Calculated properties

We ran r²SCAN on a N–Y defect pair (N_O–Y_Hf) in monoclinic HfO2 (space group #14) (lowest-energy structure taken separately for each charge) (remark: the supercell may bias an open shell's anisotropy; not checked against measurements) and found that its lowest principal value of the defect elastic dipole, q = +3, Fermi energy at the valence-band maximum (expansion positive) is 10.5 eV, its elastic dipole P_mid (intermediate eigenvalue, positive for outward expansion of the crystal), charge +3, E_F = VBM is 18.9 eV and its highest elastic dipole principal value for the defect with charge +3, Fermi level at the top of the valence band (expansion positive) is 23.3 eV.

When a Ga atom (in C12H31GaN3; bonded to 3 N, and to O of the surface) of reacted Ga(NEt2)3 (turned into C12H31GaN3 (with H from the slab, on O)) on (101) face of alpha-cristobalite SiO2 carrying 4.9 hydroxyls per square nanometre as single silanols (surface coverage 0.61 nm⁻²) is calculated with PBEsol ΔSCF on r²SCAN+rVV10 geometries (remark: its lab check passed, but had no case like this; its calibration, in a metal, may not carry over; other products may be lower), the Ga 2p3/2 core ionization energy (relative to the vacuum level of the surface with no adsorbate, calibrated using one experimental peak) is 1122.75 eV.

We ran HSE06 on a P–H defect pair (P_Si–H_i) in ZrSiO4 (space group #141) (lowest-energy structure taken separately for each charge) (remark: not checked against measurements) and found that its change in defect formation energy at -1.5% volumetric strain under hydrostatic deformation, charge state 0 is 1 meV, its change in defect formation energy at +1.5% volumetric strain under hydrostatic deformation, charge state 0 is -5 meV, its E_form(ε_biax = -2%) − E_form(ε_biax = 0), (001) plane, q = 0 is -37 meV, its E_form(ε_biax = +2%) − E_form(ε_biax = 0), (001) plane, q = 0 is 0 meV, its ΔE_form (-1% strain, uniaxial stress ∥ [100], q = 0, most stable orientation) is -16 meV and its ΔE_form (+1% strain, uniaxial stress ∥ [100], q = 0, most stable orientation) is -4 meV.

We ran LDA on B1-phase ZnO with Na occupying 4.17% and Ga occupying 4.17% of cation sites (stress-free, Zn44Na2Ga2O48 SQS supercell, one configuration) (remark: the same calculation in r2SCAN+rVV10 missed its lab check) and found that its relative energy with respect to the wurtzite phase is 179.2 meV per formula unit.

We ran PBEsol ΔSCF on HSE06 geometries on an O atom (bonded to 2 Si at 1.63 to 1.65 Å with an angle of 168°; 2.9 Å from the defect's centre; 1.3 Å into the amorphous SiO2 from the interface) at a regular Si-Si bond with added N (charge 0; spin moment 1 μB; 1.2 Å into the Si from the interface) in a stack of (001) silicon with a nitrided SiO2 dielectric (remark: atoms' shifts narrowly missed their lab check; one small model of the interface) and found that its O 1s core-level shift in the initial-state approximation, with respect to the same atom in the absence of the defect is -0.16 eV and its contribution of final-state screening to the oxygen 1s XPS shift compared with the same atom without the defect is -0.09 eV.

When the band of the rock of AsH2 bonded to Si (one mode per cell) at the reacting site after the step AsH3(g) → AsH2* + H* (at the two atoms of one dimer (bare Si and bare C)) on bare silicon (001) surface with a 2×1 reconstruction (cell covering 2.4 square nanometres) is calculated with rev-vdW-DF2 (remark: the product may have lower forms), the harmonic vibrational wavenumber ν̃ is 610 cm⁻¹.

When a Ge–O defect pair (Ge_La–O_i) in hexagonal La2O3 (space group #164) (lowest-energy structure taken separately for each charge) is calculated with DD-r²SCAN (remark: the supercell may bias an open shell's anisotropy; not checked against measurements), the biaxial strain coefficient of the formation energy ((001) plane, tensile strain positive) in charge state +2, Fermi energy at the valence-band maximum is 196 meV/%, the dE_f/dε for uniaxial stress ∥ [100] (ε > 0 in tension, q = +2, E_F = E_VBM, min. over orientations) is -29 meV/% and the strain coefficient of the formation energy (tension positive) for uniaxial loading along [100] with free lateral relaxation, most positive over orientations, charge +2, Fermi level at E_V is 85 meV/%.

We ran RPBE on r²SCAN geometries on La on W's site in amorphous Ni55W45 (mean over sites) (remark: not checked against measurements; a learned potential made the glass; only 1 site gave a value) and found that its substitutional energy with respect to bulk lanthanum and bulk tungsten is 1.29 eV.

We ran DD-r²SCAN on Hf on Al's site next to interstitial H in alpha-Al2O3 (space group R-3c) (net spin 0 μB at charge +2 and 1 μB at charge +1, in a metastable form at charge +2) (remark: one charge is never the lowest (negative U); the pair isn't bound at some charges) and found that its configuration-coordinate difference ΔQ between the q = +2 and q = +1 equilibrium geometries is 2.30 amu^½ Å and its peak atomic displacement for the +2/+1 charge-state pair is 1.12 angstrom.

When the gas-phase insertion RhH(CO)4 + SiHCl → Rh(SiH2Cl)(CO)4 is calculated with transition-state theory with Eckart tunneling on PBE0-D3(BJ)//ωB97X-D3(BJ) (remark: the same calculation in ωB97M-V missed its lab check on rates; may be far slower at low pressure), the log10 of the high-pressure-limit rate constant (cm³ molecule⁻¹ s⁻¹) at 100 °C is -9.6, the log10 of the high-pressure-limit rate constant (cm³ molecule⁻¹ s⁻¹) at 200 °C is -10.3, the log10 of the high-pressure-limit rate constant (cm³ molecule⁻¹ s⁻¹) at 300 °C is -10.9 and the log10 of the high-pressure-limit rate constant (cm³ molecule⁻¹ s⁻¹) at 400 °C is -11.3.

We ran HSE06 on a Ga–Ta defect pair (Ga_Hf–Ta_Hf) in ordered Hf0.5Zr0.5O2 (space group #7) (ordered alloy, lowest-energy configuration for each charge state) (remark: the supercell may bias an open shell's anisotropy; a charge isn't stable at this strain; not checked against measurements) and found that its defect level E(0/-1) − E_v, (001) biaxial strain of +2% is 4.904 eV.

When O atoms dispersed at random in the lattice interstices of TiSi2 (space group #63) (12.1 per 100 lattice sites, begun on the site that a later DFT search found) is calculated with PBEsol, the DOS at E_F is 0.37 states/(eV atom).

When an In atom (bonded to 5 O; 3.16 Å from the defect) at an O vacancy (charge +2; the missing O was bonded to 3 In; nearest metals In at 1.8 Å, In at 2.4 Å, In at 2.5 Å, In at 3.2 Å and In at 3.3 Å) in amorphous indium gallium zinc oxide with an atomic ratio of In:Ga:Zn = 10:1:1 is calculated with HSE06 on r²SCAN geometries (remark: such values missed their lab check, which had only other elements; a learned potential made the glass), the ¹¹⁵In nuclear quadrupole coupling constant (C_Q) is 307 MHz.

When the second transition state in the aqueous cleavage of the Si-O bond of Si(NH2)(OH)2-OSiH3 (a cluster model of silicon oxynitride) by H2PO4⁻ (3 further explicit waters, etchant at 1 mol/L, associative path; at this point: Si-O breaks and H transfer) is calculated with B3LYP-D4/C-PCM, the distance between the central Si and the leaving O is 2.213 angstrom and the unsigned wavenumber of the imaginary mode is 116 cm⁻¹.

We ran r²SCAN on an O atom (bonded to 2 Ga and 2 Zn; 2.64 Å from the defect) at an O vacancy holding one H (charge -1; as H on metal; the missing O was bonded to 2 Ga and 1 Zn; nearest metals Ga at 1.8 Å, Ga at 1.8 Å, Zn at 2.4 Å, Zn at 3.0 Å and Zn at 3.3 Å) in amorphous Ga-Zn oxide (Ga:Zn = 1:1) (remark: not checked against measurements; a learned potential made the glass; metals trap two of the electrons; without the cell's charged background, about 0.2 eV higher per unit of positive charge; with the core hole its sign may differ) and found that its initial-state O 1s core-level binding energy shift relative to the O average in the defect-free film is -0.34 eV and its O 1s BE shift (initial state only, same atom, defective minus pristine) is -0.14 eV.

When polar orthorhombic (Pca21) Hf0.5Zr0.5O2 with N on 3.12% of the anion sites and compensating vacancies on 1.56% of the O sites ((111) layer under equibiaxial strain of -2%, one Hf16Zr16O61N2 special quasi-random cell, domain-wall-free switching through Pbcm with oxygen displaced across the cation layers) is calculated with r²SCAN+rVV10, the volume per cation at the transition state is 32.41 Å³ and the theoretical band-gap energy (at the transition state) is 3.1 eV.

We ran HSE06 on an interstitial Ge defect in the near-interface region of a HfO2/SiO2/Si0.75Ge0.25(001) stack with the Si0.75Ge0.25 strained to match Si (2.3 Å into the amorphous SiO2 from interface 4, the lower (001) face of Si0.75Ge0.25 against SiO2, bonded to 3 O at charge +2, bonded to 1 H + 1 O + 1 Si at charge 0) (remark: one site in one model) and found that its integrated spin density in charge state +1 is 1 Bohr magnetons, its minimum bond length at the Ge atom (Ge–O bond), charge state +1 is 1.873 angstrom, its intrinsic atomic orbital (IAO) partial charge of Ge in charge state +1 is 0.54 e and its largest atomic Hirshfeld spin population, on Ge, charge state +1 is 0.55 Bohr magnetons.

We ran LAK on r²SCAN geometries on GaSb (F-43m) with Mg on 3.12% of the Ga sites (5.5×10²⁰ cm⁻³) (periodic array of neutral dopants, at the undoped r2SCAN+rVV10 lattice, no spin-orbit coupling) (remark: the same calculation in HSE06 missed its lab check) and found that its theoretical host band gap change from the same number of free holes alone (jellium countercharge, no dopant atoms) is -0.005 eV, its optical band gap widening (undoped host, same hole concentration, jellium background) is 0.466 eV, its optical effective mass m*_opt of the dopant-free host with as many holes and a uniform neutralizing background is 0.326 m_e and its unscreened Drude plasma frequency of the pure host with equivalent jellium-compensated hole doping is 1.52 eV.

When the etch step *TiCl2 + *O + HF(g) + H2O(g) → *TiCl2-F + *O-H + H2O(g), where F is shared with Ti (HF splitting its H-F bond over TiCl2 and O, with H2O as the proton's relay) on chlorinated rutile TiO2(110), with 2.6 terminal Cl and 2.6 bridging Cl per nm² (at a site where one Ti atom starts bonded to O at 1.83, O at 1.84, O at 1.96, O at 2.01, Cl at 2.47, Cl at 2.50 Å, 1.15 nm² cell) is calculated with r²SCAN+rVV10 (remark: not checked against measurements; includes the strain of a crowded layer; sensitive to the slab's thickness), the E_coads of both molecules before reaction (negative if bound) is -2.33 eV.

We ran HSE06 at r²SCAN's lattice on Sc on Al's site next to interstitial N in wurtzite AlN (space group P63mc) (charge +2, C1 but nearly Cs symmetry, local vibrational mode: the only one, mainly a stretch of N-N) and found that its ω_harm is 1996 cm⁻¹.

We ran transition-state theory with Eckart tunneling on PBE0-D3(BJ)//ωB97X-D3(BJ) on the homogeneous gas reaction in which MoO2F2 and SiH2I2 swap ligands to yield MoO2FI and SiH2FI (remark: not checked against measurements) and found that its log10 of the high-pressure-limit rate constant (cm³ molecule⁻¹ s⁻¹) at 100 °C is -20.9, its log10 of the high-pressure-limit rate constant (cm³ molecule⁻¹ s⁻¹) at 200 °C is -19.7, its log10 of the high-pressure-limit rate constant (cm³ molecule⁻¹ s⁻¹) at 300 °C is -18.9 and its log10 of the high-pressure-limit rate constant (cm³ molecule⁻¹ s⁻¹) at 400 °C is -18.3.

When an O atom (of a hydroxyl; neighbours Ga at 2.08 Å (which has 5 O), In at 2.18 Å (5 O), In at 2.38 Å (6 O); H at 0.989 Å; 0.99 Å from the defect) at interstitial H (charge +1; as a hydroxyl; nearest metals Ga at 2.4 Å, Zn at 2.5 Å, In at 2.6 Å, In at 2.8 Å and Zn at 3.4 Å) in amorphous indium gallium zinc oxide with an atomic ratio of In:Ga:Zn = 1:4:1 is calculated with HSE06 on r²SCAN geometries (remark: such values missed their lab check; a learned potential made the glass), the C_Q(¹⁷O) is -5.17 MHz and the η_Q is 0.41.

We ran HISS on S at the O site near the interface of a-HfO2 on ML WS2 (site in the amorphous HfO2 film, 0.7 Å off interface 1, CN = 2 (Hf)) (remark: one site in one model; not converged with the cell's size; the same calculation in HSE06 missed its lab check) and found that its effective Hubbard correlation energy U of the defect at charge +1 is -0.89 eV.

We ran ωB97M-V/C-PCM//B3LYP-D4 on Si nitride Si-N bond cleavage by HF2⁻ (Si(OH)3-NHSiH3 cluster, aqueous phase) (6 extra explicit H2O, [etchant] = 1 M, associative pathway) (remark: this method missed its lab check; the change with temperature is unreliable; ωB97M-V's Si-N barriers are far below those from measured etch rates) and found that its log10 of the pseudo-first-order Eyring rate constant per bond in s⁻¹ at 80 °C and 1 mol/L etchant is 2.4.

We ran ωB97M-V without VV10//ωB97X-D3(BJ) on gaseous Mn(OH)(acac) (name: (acetylacetonato)(hydroxo)manganese) and found that its permanent dipole moment is 4.19 D.

When a C atom (in C5HF6O2; bonded to 3 F and C; one of 2 alike) of reacted hexafluoroacetylacetone (enol) (split into C5HF6O2 (on In) and H (on O)) on fluorinated bixbyite In2O3(111), with 3.4 bridging F per nm² (coverage 0.56 per nm²) is calculated with PBEsol ΔSCF on r²SCAN+rVV10 geometries (remark: not checked against measurements; other products may be lower), the carbon 1s core-level shift relative to C bonded to 3 F and C in hexafluoroacetylacetone vapour, averaged over 2 such atoms is -1.11 eV.

When one palladium atom replacing titanium at a lattice site 4.2 Å below the terminating aluminum layer of the gamma-phase TiAl (110) surface (indexing convention: 4 atoms per unit cell) is calculated with RPBE on rescaled rev-vdW-DF2 geometries (remark: the same calculation in rev-vdW-DF2 missed its lab check on pure metals), the substitution energy of Pd for Ti relative to bulk Pd and bulk Ti is -0.42 eV.

We ran r²SCAN on a Ga atom (bonded to 5 O; 3.61 Å from the defect) at interstitial H (charge -1; as a hydroxyl; nearest metals Zn at 2.4 Å, Zn at 2.6 Å, Zn at 2.6 Å, Zn at 2.6 Å and Zn at 2.7 Å) in amorphous Ga-Zn-O with Ga:Zn = 1:2 (remark: such values missed their lab check; a learned potential made the glass; metals trap two of the electrons, and in HSE06 such forms are almost never as stable as charge +1; includes a lasting rearrangement of the glass) and found that its ⁷¹Ga quadrupolar coupling constant C_Q is -7.6 MHz and its η_Q is 0.79.

We ran HSE06 on r²SCAN geometries on an O atom (bonded to 2 In and 2 Zn; 3.13 Å from the defect) at interstitial H (charge -1; as H on metal; nearest metals Zn at 1.6 Å, Zn at 1.7 Å, In at 2.8 Å, Zn at 2.8 Å and Zn at 3.3 Å) in amorphous In-Zn-O with In:Zn = 1:2 (remark: such values missed their lab check; a learned potential made the glass; usually not the lowest form at this charge) and found that its C_Q(¹⁷O) is 2.60 MHz.

We ran detailed balance with unit sticking on r²SCAN+rVV10//rev-vdW-DF2 on AlCl on aluminum-terminated D0₂₃-structured ZrAl3(110) (remark: the same calculation in rev-vdW-DF2 missed its lab check on binding energies; some starts fell apart, so it may be short-lived) and found that its log10 of the rate constant for desorption in s⁻¹ at 200 °C is -8.6, its log10 of the rate constant for desorption in s⁻¹ at 300 °C is -4.4 and its log10 of the rate constant for desorption in s⁻¹ at 400 °C is -1.5.

We ran r²SCAN on HSE06 geometries on a B–vacancy defect pair (B_Ga–V_As) in zinc-blende GaAs (space group #216) (net charge 0, electron spin 1/2, roughly Cs local symmetry) (remark: this charge is never the stable one) and found that its sum of As atomic spin populations is 0.12 electrons, its sum of B atomic spin populations is 0.61 electrons and its sum of Ga atomic spin populations is 0.27 electrons.

When an ordered monolayer of the amine C12H27N (R-NH2 → RNH2*, R = dodecyl) on bare WC(0001), ending in W (5.47 molecules per nm², 2 per cell) is calculated with r²SCAN+rVV10 on rev-vdW-DF2 geometries (remark: not checked against measurements), the ΔE_rxn per molecule (vs uncoated surface + gas, negative if favourable) is -2.01 eV and the bare-surface work function Φ_0 is 5.15 eV.